According to r²SCAN, tetragonal Ca₂CuGa₇ (space group P-4m2) has a density of states at the Fermi energy of 0.22 per eV per atom.
At the r2SCAN+rVV10 level, tetragonal BaAu₂SnBi (space group I-4m2) shows a density of states at the Fermi energy of 0.36 per eV per atom.
At the r²SCAN level, tetragonal Ti₂NiIrCu₂Ga₂ (space group P-4m2) shows a density of states at the Fermi energy of 0.62 per eV per atom.
According to r²SCAN, tetragonal Sc₂MgAu₂Zn₂Al (space group P-4m2) has a density of states at the Fermi energy of 0.26 per eV per atom.